Calculated properties

TiN(111), with a full layer of NH in the places of the next N, etch step *Ti + *NH2 + HF(g) → *Ti-F + NH3(g) (HF turning NH2 into NH3; once the site has reacted with 1 HF), 0.93 nm² cell by r²SCAN+rVV10 → Ti-F separation at the saddle point (bond formed in the reaction) 2.88 Å, N-H separation at the saddle point (bond formed in the reaction) 1.60 Å, F-H separation at the saddle point (bond broken in the reaction) 0.98 Å, length of the shortest of 3 scissile N-Ti bonds in the transition-state geometry 2.23 Å, N–Ti separation at the saddle point (longest of 3 bonds broken in the reaction) 2.37 Å, minimum possible magnitude of the TS imaginary frequency 72 1/cm
bare anatase TiO2(101), etch step *TiF3 + HF(g) → *TiF3-F + H (on 1 O) (HF splitting its H-F bond; once the site has reacted with 3 HF), 1.16 nm² cell by r²SCAN+rVV10 → Ti-F separation at the saddle point (bond formed in the reaction) 2.87 Å, F-H separation at the saddle point (bond broken in the reaction) 0.97 Å, minimum possible magnitude of the TS imaginary frequency 83 1/cm